formula; space group; case; measured; functional; remark; result
Ba2AuCu; No. 38; (010) facet, 11.3 Å thick film; -; HSE03; -; work function Φ 2.78 eV
Ru3Rh2CoAl6; No. 71; neutral vacancy on the Rh sublattice, relative to the pure elements, supercell of 24 atoms; -; DFT-HSE06; doubtful: it includes the strain energy of another functional's geometry; E_form 3.67 eV
ordered LaSi0.5Ge0.5; No. 11; -; -; PET-MAD-S 1.6 (machine-learned potential); -; volume 26.1 Å3/atom
TlSe-type TlS; -; (101) facet, 5.1 Å thick film; bulk TlS (I4/mcm): band gap 0.9 eV; HSE06@PBE; -; calculated band gap Eg 2.20 eV
Ba4SO3; P-43m; -; -; DFT-r2SCAN; -; CBM effective mass 0.41 m0
D019 Co3Pt; P63/mmc; (0001) surface, 4.1 Å film; -; DFT-r2SCAN; -; "average nearest-neighbor distance ⟨dNN⟩ 2.426 angstrom; film thickness measured between the outermost atomic centers 2.210 angstrom; shortest nearest-neighbor distance 2.384 angstrom"
CrRh2; No. 63; (010) facet, 13.7 Å thick film; -; DFT-HSE06; -; density of states within about 0.2 eV of the Fermi energy 0.856 states/eV per atom
Cs2LuAgCl6; Fm-3m; neutral Lu vacancy, 40-atom cell; -; r²SCAN+rVV10; -; "calculated largest eigenvalue gap in the neighborhood of the Fermi level 3.841 eV; calculated ε(lowest unoccupied) − ε(highest occupied) 0.000 eV"
Ca2MgO3; No. 164; (11-20) facet, 8.1 Å thick film; -; DFT (LDA); -; calculated band gap Eg 2.41 eV
ordered Ga0.875Al0.125As0.875Sb0.125; No. 160; neutral Ga-on-As antisite defect (site 5 of 7), 48-atom supercell; -; CAM-B3LYP; doubtful: the moment doesn't fit the electron count, so bands are partly filled on this k-mesh; "calculated ε(lowest unoccupied) − ε(highest occupied) 0.000 eV; total spin magnetic moment of the cell 1 Bohr magnetons; largest local spin magnetic moment μ_spin 0.125 Bohr magnetons"
Sr2CoMoO6; I4/m; Na substituting for Sr, 1 in 6; -; DFT-PBEsol; "not the ground state; doubtful: two programs disagree under PBEsol"; "density of states within about 0.4 eV of the Fermi energy 0.372 states/eV per atom; spin polarization ratio near the Fermi energy -60.09 %; total spin magnetic moment of the cell 9.933 Bohr magnetons"
Sr2ZnPAs; No. 11; (100) facet, 7.0 Å thick film; -; HISS; doubtful: it includes the strain energy of another functional's geometry; surface energy per unit area 0.38 J m-2